Simulation summary

| crystal | space group | method | result |
|---|---|---|---|
| Dy$_{5}$Tl$_{3}$ | I4/mcm | DFT (r2SCAN) | resistivity–mean free path product along the worst axis 73.9 ×10⁻¹⁶ Ω m² |
| Y6BiSb2Te3 | C2/m | r2SCAN+rVV10 | resistivity–mean free path product along the worst axis 24.5 ×10⁻¹⁶ Ω m² |
| BaInGa | P$\bar{6}$m2 | DFT (r2SCAN) | resistivity–mean free path product along the worst axis 65.8 ×10⁻¹⁶ Ω m² |
| Sc3Hf2TiN6 | C2/m | DFT (r2SCAN) | resistivity–mean free path product along the worst axis 15.9 ×10⁻¹⁶ Ω m² |
| SrMgCu$_{2}$ | Pmmn | DFT (r2SCAN) | resistivity–mean free path product along the worst axis 29.1 ×10⁻¹⁶ Ω m² |
| CaZn$_{2}$Sn$_{2}$ | C2/m | DFT (r2SCAN) | resistivity–mean free path product along the worst axis 157 ×10⁻¹⁶ Ω m² |
| Y$_{8}$Al | I4/mmm | DFT (r2SCAN) | resistivity–mean free path product along the worst axis 45.3 ×10⁻¹⁶ Ω m² |
| Mg2Ag2Sn | P4/mbm | DFT (r2SCAN) | resistivity–mean free path product along the worst axis 13.7 ×10⁻¹⁶ Ω m² |
| ScHfPt$_{4}$In$_{2}$ | P$\bar{6}$m2 | DFT (r2SCAN) | resistivity–mean free path product along the worst axis 21.2 ×10⁻¹⁶ Ω m² |
| Ba$_{2}$Mg$_{4}$InGa$_{3}$ | P$\bar{4}$m2 | DFT (r2SCAN) | resistivity–mean free path product along the worst axis 22.6 ×10⁻¹⁶ Ω m² |
| Y$_{5}$Rh$_{2}$In | I4/mcm | DFT (r2SCAN) | resistivity–mean free path product along the worst axis 28.3 ×10⁻¹⁶ Ω m²; spin polarization of the current -13 % |
| YSc$_{2}$InO | P4/mmm | DFT (r2SCAN) | resistivity–mean free path product along the worst axis 13.9 ×10⁻¹⁶ Ω m² |
| CeCoGe$_{2}$ | Cmcm | DFT (r2SCAN) | resistivity–mean free path product along the worst axis 43.7 ×10⁻¹⁶ Ω m² |
| Mg$_{2}$Zr$_{2}$Pt$_{3}$ | R3m | DFT (r2SCAN) | resistivity–mean free path product along the worst axis 94.5 ×10⁻¹⁶ Ω m² |
| Y$_{2}$ZnAl$_{2}$ | C2/m | DFT (r2SCAN) | resistivity–mean free path product along the worst axis 33.1 ×10⁻¹⁶ Ω m²; spin polarization of the current 17 % |
| Ba$_{3}$Sr$_{3}$In$_{2}$Ga | P$\bar{6}$2m | DFT (r2SCAN) | resistivity–mean free path product along the worst axis 109 ×10⁻¹⁶ Ω m²; spin polarization of the current -10 % |
| Rb3Cu8Se6 | C2/m | DFT (r2SCAN) | resistivity–mean free path product along the worst axis 483 ×10⁻¹⁶ Ω m² |
| Ti2Nb4C3As3 | C2/c | DFT (r2SCAN) | resistivity–mean free path product along the worst axis 23.3 ×10⁻¹⁶ Ω m² |
| Zr$_{2}$VAgN | P4/mmm | DFT (r2SCAN) | resistivity–mean free path product along the worst axis 23.1 ×10⁻¹⁶ Ω m² |
| TaV$_{5}$Ru$_{6}$ | Cmmm | DFT (r2SCAN) | resistivity–mean free path product along the worst axis 11.0 ×10⁻¹⁶ Ω m²; spin polarization of the current -2 % |
| Co$_{4}$Al$_{13}$ | C2/m | DFT (r2SCAN) | resistivity–mean free path product along the worst axis 36.3 ×10⁻¹⁶ Ω m² |
| FeV2Se4 | C2/m | DFT (r2SCAN) | resistivity–mean free path product along the worst axis 260 ×10⁻¹⁶ Ω m² |
| LaRuZn$_{4}$ | Cmmm | DFT (r2SCAN) | resistivity–mean free path product along the worst axis 38.3 ×10⁻¹⁶ Ω m² |
| Y$_{6}$Zn$_{2}$S | P2$_{1}$/c | DFT (r2SCAN) | resistivity–mean free path product along the worst axis 114 ×10⁻¹⁶ Ω m²; spin polarization of the current 89 % |